Computed values

r2SCAN meta-GGA gives C40 titanium disilicide in P6₂22 a root mean square electron velocity on the Fermi surface of 0.59 ×10⁶ m/s, a logarithmic moment ω_ln of the Eliashberg function of 31 meV, a λ-weighted rms phonon frequency √⟨ω²⟩ of 34 meV, a λ⟨ω²⟩ of 390 meV², a median phonon energy weighted by α²F(ω)/ω of 33 meV and a maximum phonon energy of 53 meV.
r2SCAN meta-GGA gives SmPd₂Al₃ in P6/mmm a root mean square electron velocity on the Fermi surface of 0.72 ×10⁶ m/s, a logarithmic moment ω_ln of the Eliashberg function of 16 meV, a λ-weighted rms phonon frequency √⟨ω²⟩ of 20 meV, a λ⟨ω²⟩ of 170 meV², a median phonon energy weighted by α²F(ω)/ω of 14 meV and a maximum phonon energy of 55 meV.
PBEsol+SOC gives CdI2-type zirconium ditelluride a root mean square electron velocity on the Fermi surface of 0.50 ×10⁶ m/s, a logarithmic moment ω_ln of the Eliashberg function of 12 meV, a λ-weighted rms phonon frequency √⟨ω²⟩ of 14 meV, a λ⟨ω²⟩ of 78 meV², a median phonon energy weighted by α²F(ω)/ω of 14 meV and a maximum phonon energy of 28 meV.
PBEsol+SOC gives osmium (Os) in P6₃/mmc a root mean square electron velocity on the Fermi surface of 0.76 ×10⁶ m/s, a logarithmic moment ω_ln of the Eliashberg function of 20 meV, a λ-weighted rms phonon frequency √⟨ω²⟩ of 21 meV, a λ⟨ω²⟩ of 180 meV², a median phonon energy weighted by α²F(ω)/ω of 21 meV and a maximum phonon energy of 28 meV.
r2SCAN meta-GGA predicts that ZrTa₂Al₄ in I4/mmm has a root mean square electron velocity on the Fermi surface of 0.39 ×10⁶ m/s, a DOS at E_F summed over both spin channels of 0.20 per eV per atom, a λ_e-ph of 0.17, a transport EPC parameter of 0.17, an energy below which phonons contribute 50% of the transport coupling constant λ_tr of 16 meV and a phonon energy ħω below which 50% of the resistivity ρ(77 K) arises of 14 meV.
r2SCAN meta-GGA gives Y6Mg23Ga in Fm-3m a root mean square electron velocity on the Fermi surface of 0.36 ×10⁶ m/s, a DOS at E_F summed over both spin channels of 0.45 per eV per atom, a λ_e-ph of 0.25, a transport EPC parameter of 0.26, an energy below which phonons contribute 50% of the transport coupling constant λ_tr of 16 meV and a phonon energy ħω below which 50% of the resistivity ρ(77 K) arises of 11 meV.
PBEsol+SOC predicts that BaZn₂Sn₂ in P4/nmm has a root mean square electron velocity on the Fermi surface of 0.83 ×10⁶ m/s, a logarithmic moment ω_ln of the Eliashberg function of 8.3 meV, a λ-weighted rms phonon frequency √⟨ω²⟩ of 11 meV, a λ⟨ω²⟩ of 56 meV², a median phonon energy weighted by α²F(ω)/ω of 8.6 meV and a maximum phonon energy of 24 meV.
r2SCAN meta-GGA gives SrPd5 in P6/mmm a root mean square electron velocity on the Fermi surface of 0.42 ×10⁶ m/s, a logarithmic moment ω_ln of the Eliashberg function of 10 meV, a λ-weighted rms phonon frequency √⟨ω²⟩ of 13 meV, a λ⟨ω²⟩ of 63 meV², a median phonon energy weighted by α²F(ω)/ω of 10 meV and a maximum phonon energy of 33 meV.
r2SCAN meta-GGA predicts that A15 Mo3Sn in Pm-3n has a root mean square electron velocity on the Fermi surface of 0.57 ×10⁶ m/s, a DOS at E_F summed over both spin channels of 0.56 per eV per atom, a λ_e-ph of 0.48, a transport EPC parameter of 0.47, an energy below which phonons contribute 50% of the transport coupling constant λ_tr of 22 meV and a phonon energy ħω below which 50% of the resistivity ρ(77 K) arises of 18 meV.
r2SCAN meta-GGA predicts that Zr5Ge3N in P63/mcm has a root mean square electron velocity on the Fermi surface of 0.34 ×10⁶ m/s, a logarithmic moment ω_ln of the Eliashberg function of 17 meV, a λ-weighted rms phonon frequency √⟨ω²⟩ of 22 meV, a λ⟨ω²⟩ of 200 meV², a median phonon energy weighted by α²F(ω)/ω of 16 meV and a maximum phonon energy of 70 meV.
r2SCAN meta-GGA predicts that CaAu₅ in F4̄3m has a root mean square electron velocity on the Fermi surface of 0.79 ×10⁶ m/s, a logarithmic moment ω_ln of the Eliashberg function of 4.7 meV, a λ-weighted rms phonon frequency √⟨ω²⟩ of 6.8 meV, a λ⟨ω²⟩ of 24 meV², a median phonon energy weighted by α²F(ω)/ω of 4.1 meV and a maximum phonon energy of 27 meV.
r2SCAN meta-GGA predicts that Nb₃B₄ in Immm has a root mean square electron velocity on the Fermi surface of 0.71 ×10⁶ m/s, a logarithmic moment ω_ln of the Eliashberg function of 36 meV, a λ-weighted rms phonon frequency √⟨ω²⟩ of 46 meV, a λ⟨ω²⟩ of 760 meV², a median phonon energy weighted by α²F(ω)/ω of 30 meV and a maximum phonon energy of 94 meV.